Q: What does ωB97M-V/SMD//B3LYP-D4 with 12 explicit outer waters give for [Co(C7H4O3)(H2O)4] (solvent: water) (octahedral, quartet, ligand bound by 1 carboxyl O and 1 phenolic O; ligand, in any protonation state: salicylate)?
A: The Σq_IAO(outer H2O) is 0.11 e.

Q: What does ωB97M-V/SMD//B3LYP-D4 with 12 explicit outer waters give for the aqueous [TiCl5(H2O)]²⁻ ion (doublet state, octahedral geometry)?
A: The Σq_IAO(outer H2O) is -0.27 e.

Task: estimate the ωB97M-V/SMD//B3LYP-D4 with 12 explicit outer waters result for the aqueous [Au(SO4)(OH)]²⁻ ion (linear, singlet, ligand bound by 1 sulfuryl O; ligand, in any protonation state: sulfate).
Answer: Σq_IAO(outer H2O) -0.52 e

Task: estimate the ωB97M-V/SMD//B3LYP-D4 with 12 explicit outer waters result for aqueous [VO(NO3)(H2O)4]⁺ (octahedral, doublet, ligand bound by 1 O; ligand, in any protonation state: nitrate).
Answer: Σq_IAO(outer H2O) 0.50 e

Task: estimate the ωB97M-V/SMD//B3LYP-D4 with 12 explicit outer waters result for Ba(OH)(H2O)7⁺ (aq) (snub disphenoid, spin singlet).
Answer: Σq_IAO(outer H2O) 0.32 e

Q: What does ωB97M-V/SMD//B3LYP-D4 with 12 explicit outer waters give for the aqueous [MoO2(C3H2O4)(C3H3O4)(OH)]²⁻ ion (octahedral, singlet, ligand bound by 3 carboxyl O, protonated at carboxyl O; ligand, in any protonation state: malonate)?
A: The Σq_IAO(outer H2O) is -0.43 e.

Q: What does ωB97M-V/SMD//B3LYP-D4 with 12 explicit outer waters give for [Ti(H2PO4)2(OH)3(H2O)]⁻(aq) (octahedral, singlet, ligand bound by 2 phosphoryl O, protonated at phosphoryl O ×4; ligand, in any protonation state: phosphate)?
A: The Σq_IAO(outer H2O) is 0.02 e.

Q: What does ωB97M-V/SMD//B3LYP-D4 with 12 explicit outer waters give for Ru(C2H7NO)(OH)(H2O)4⁺ (aq) (octahedral, singlet, ligand bound by 1 amine N, protonated at alcohol O; ligand, in any protonation state: ethanolamine)?
A: The Σq_IAO(outer H2O) is 0.13 e.